Calculated properties

With PBEsol, we obtain for In3AlO6 (R3) (remark: doubtful) a harmonic average of the effective mass of holes over crystal directions of 2.502 m_0. With PBEsol, we obtain for hexagonal AlSrGe (P-6m2) a formation enthalpy of -0.49 eV atom⁻¹. With PBEsol, we obtain for tetragonal EuLaP2O8 (I-4m2) a density of states within about 0.4 eV of the Fermi energy of 0.712 states/eV per atom, a spin polarization ratio near the Fermi energy of 93.89 % and a maximum local spin moment of 6.025 μB. Calculations on YScIn2N4 (P2/m) (-0.5% uniaxial strain along [100]) with PBEsol yield a distance from yttrium to the furthest atom in its first coordination sphere of 2.338 Å and an average strain perpendicular to the loading direction of 0.133 %. With PBEsol, we obtain for tetragonal VTiO4 (I41md) a density of states within about 0.4 eV of the Fermi energy of 0.338 states/eV per atom, a spin polarization ratio near the Fermi energy of 79.49 % and a maximum local spin moment of 0.944 μB. With PBEsol, we obtain for trigonal Al2GaPAs2 (P3m1) (under biaxial strain of +1% in the (0001) plane) an energy difference ΔE with respect to the unstrained lattice of 2.219 meV per atom and an average in-plane stress (tensile positive) of 1.649 GPa. Calculations on Fe3Ga (Pm-3m) (on the lattice of Fe3Si) with PBE yield a magnetization M of 1.69 Bohr magnetons per atom. Calculations on AgCu2In (P3m1) with PBE yield a computed E_gap of 0.00 eV. Calculations on cubic GaAl3P4 (P-43m) ((111) plane strained biaxially by +1.6%, remaining dimensions unchanged) with PBEsol yield a harmonic average of the effective mass of holes over crystal directions of 0.301 m_0. Calculations on hexagonal MoMnN2 (P-6m2) with LDA yield a density of states within about 0.4 eV of the Fermi energy of 0.560 states/eV per atom and a maximum local spin moment of 2.046 μB. With rev-vdW-DF2, we obtain for monoclinic FePO3 (C2/m) (remark: not the ground state) a volumetric mass density of 3.952 g/cc, an average nearest-neighbour interatomic distance of 1.661 Å, an a-axis length of 4.976 Å, a b lattice parameter of 8.730 Å, a lattice parameter c of 5.416 Å and a lattice angle β of the conventional cell of 105.6 deg. With PBE, we obtain for BiP (R3m) a lowest zone-center optical phonon frequency (negative if imaginary) of 145.4 1/cm. With PBE+U, we obtain for rhombohedral CoLiOSe (R3m) (3 GPa) (remark: doubtful) a harmonic average of the effective mass of holes over crystal directions of 2.650 m_0. With MACE-MPA-0 (machine-learned potential), we obtain for hexagonal Zn10CdCa (P6/mmm) a bulk modulus B0 of 54 GPa. Calculations on tetragonal ZrGeO4 (I-4m2) with PBEsol yield a volumetric mass density of 5.062 g/cc, an average nearest-neighbour interatomic distance of 1.931 Å, an a-axis length of 3.819 Å, a lattice parameter c of 10.25 Å and a mean Ge-site bond distance (CN = 6) of 1.929 Å. With PBEsol, we obtain for La2FeAlO6 (P4/mmm) (at 10 GPa) an a-axis length of 3.724 Å, a lattice parameter c of 7.491 Å, a volumetric mass density of 7.300 g/cc, an average nearest-neighbour interatomic distance of 2.012 Å, a shortest Al–neighbor distance in the first coordination shell of 1.849 Å and a distance from aluminum to the furthest atom in its first coordination sphere of 1.862 Å.